First-principles data

Zr₃C₂S (space group P6₃/mmc, No. 194) | MACE-MPA-0 (machine-learned potential) | elastic stiffness constant C44: 139.2 GPa | Poisson's ratio (Hill): 0.225 | isotropic aggregate VP: 7.755 km/s | speed of sound (shear waves, polycrystal): 4.617 km/s | θD from the mean sound velocity: 622.5 K
Sc2YAlN4 (space group P3m1) | SevenNet-l3i5 (machine-learned potential) | elastic stiffness constant C44: 68.59 GPa | Poisson's ratio (Hill): 0.364 | isotropic aggregate VP: 6.621 km/s | speed of sound (shear waves, polycrystal): 3.058 km/s | θD from the mean sound velocity: 423.3 K
Y₂Si (space group I4/mcm, No. 140) | MACE-MPA-0 (machine-learned potential) | elastic stiffness constant C44: 45.76 GPa | Poisson's ratio (Hill): 0.238 | isotropic aggregate VP: 4.873 km/s | speed of sound (shear waves, polycrystal): 2.859 km/s | θD from the mean sound velocity: 320.4 K
CaNiCuSi₂ (space group I4̄m2, No. 119) | PET-OMat-S (machine-learned potential) | elastic stiffness constant C44: 58.68 GPa | Poisson's ratio (Hill): 0.272 | isotropic aggregate VP: 6.072 km/s | speed of sound (shear waves, polycrystal): 3.401 km/s | θD from the mean sound velocity: 449.3 K
TiGa₂Al (space group I4/mmm, No. 139) | PET-OMat-S (machine-learned potential) | elastic stiffness constant C44: 69.45 GPa | Poisson's ratio (Hill): 0.206 | isotropic aggregate VP: 5.727 km/s | speed of sound (shear waves, polycrystal): 3.484 km/s | θD from the mean sound velocity: 457.3 K
Ga2Al4P3N3 (space group P3m1) | DFT (PBEsol) | elastic stiffness constant C44: 49.11 GPa | Poisson's ratio (Hill): 0.284 | Vickers hardness predicted by an empirical model: 8.993 GPa | isotropic aggregate VP: 7.485 km/s | speed of sound (shear waves, polycrystal): 4.112 km/s | θD from the mean sound velocity: 553.1 K
WMo₅Pt₂ (space group P4̄m2, No. 115) | DFT (PBEsol) | elastic stiffness constant C44: 56.78 GPa | Poisson's ratio (Hill): 0.354 | isotropic aggregate VP: 5.433 km/s | speed of sound (shear waves, polycrystal): 2.585 km/s | θD from the mean sound velocity: 349.0 K
Mg2SiGeBi4 (space group I-4) | DFT (PBEsol) | elastic stiffness constant C44: 17.24 GPa | Poisson's ratio (Hill): 0.349 | isotropic aggregate VP: 2.975 km/s | speed of sound (shear waves, polycrystal): 1.433 km/s | θD from the mean sound velocity: 148.9 K
nickel digermanide (space group Fm3̄m, No. 225) | DFT (PBEsol) | elastic stiffness constant C44: 36.57 GPa | isotropically averaged Drude plasma energy: 6.532 eV | direction-averaged resistivity scaling figure of merit (ρ0λ): 10.00 10⁻¹⁶ Ω m² | Poisson's ratio (Hill): 0.371 | isotropic aggregate VP: 4.792 km/s | speed of sound (shear waves, polycrystal): 2.169 km/s
BaSn₂Te₃ (space group P3̄m1, No. 164) | PET-OMAD-S (machine-learned potential) | elastic stiffness constant C44: 37.79 GPa | Poisson's ratio (Hill): 0.261 | isotropic aggregate VP: 3.285 km/s | speed of sound (shear waves, polycrystal): 1.869 km/s | θD from the mean sound velocity: 189.3 K
FeNbF₆ (space group Fm3̄m, No. 225) | DFT (PBEsol) | elastic stiffness constant C44: 13.68 GPa | maximum site-projected spin moment: 3.455 Bohr magnetons | Poisson's ratio (Hill): 0.349 | isotropic aggregate VP: 6.029 km/s | speed of sound (shear waves, polycrystal): 2.900 km/s | θD from the mean sound velocity: 385.8 K
HgZn₃Se₂Te₂ (space group P3m1, No. 156) | Stillinger-Weber (force field) | elastic stiffness constant C44: 19.64 GPa | Poisson's ratio (Hill): 0.337 | isotropic aggregate VP: 3.845 km/s | speed of sound (shear waves, polycrystal): 1.905 km/s | θD from the mean sound velocity: 213.4 K